First-principles data

HSE06 with spin-orbit coupling gives Bi₂Sb₂C₃H₆Te₅Cl₂ [No. 2] a valley splitting Δv of the valence band edge at the HSE06 level of 0.000 meV, a Rashba contribution to the spin texture at the conduction band edge (HSE06) of 0.00 % and a Rashba contribution to the spin texture at the valence band edge (HSE06) of 0.00 %.